DFT results

## Na5As2H [#160]
r2SCAN with independent particles and r2SCAN's gap, at long wavelengths results
independent-particle birefringence Δn in the long-wavelength limit: 0.125
static refractive index in the independent-particle approximation: 2.55